Simulation summary

HISS predicts that Sc2AgAuAl2 (P3, no. 143) has a cell volume per atom of 18 A^3/atom.

DFT-PBEsol gives Lu4S3O4 (Amm2, no. 38) a cell volume per atom of 16 A^3/atom.